We ran PBEsol on HSE06 geometries on a pair made of a substitutional Sc impurity at the Si site and a substitutional O impurity at the C site (ScSi–OC) in 4H-silicon carbide in #186 (4H polytype, charge 0, spin 1/2, on the hexagonal site of C and the quasi-cubic site of Si, about C1 symmetry, nucleus: Si with 4 C at 1.87 to 1.89 Å, 2.92 Å from the atom with the most spin) (remark: the isotropic part lacks core polarization) and found that its Si-29 contact hyperfine constant is -48.5 MHz and its ²⁹Si anisotropic hyperfine parameter b (with A∥ = a + 2b) is -2.95 MHz. When the aqueous cleavage of the Si-O bond of Si(CH=CH2)(CH3)2-OSiH3 (a cluster model of a silylated oxide or low-k film) by water (extra explicit H2O: 3, medium: pure water, path: associative, not the lowest found) is calculated with LC-ωPBE-D3(BJ)/SMD//B3LYP-D4 (remark: this method missed its lab check), the ΔG‡(25 °C, largest rise from reactants or any earlier minimum) is 139.7 kJ mol⁻¹. When Re_4 on fully CH3-terminated Si(111) (one CH3 on each top Si atom) (lowest-energy structure found, unreacted with the surface) is calculated with DFT (PBEsol) (remark: the same calculation in r2SCAN+rVV10 missed its lab check; may include a change of the surface itself; rests on an intact structure that is metastable against reacting with the surface), the island binding energy per atom with respect to well-separated adatoms (> 0 if bound) is 3.99 eV, the adatom detachment energy (one atom, final state an isolated adatom) is 6.05 eV and the fragmentation energy into adsorbed clusters of 2 and 2 atoms is 6.31 eV. We ran r2SCAN meta-GGA on K diffusion via vacancies in zirconium carbide in #225 (on the Zr sublattice, in a pair with one Zr vacancy) (remark: this method missed its lab check; a lower path may be missing) and found that its Ea for diffusion at constant cv is 0.25 eV.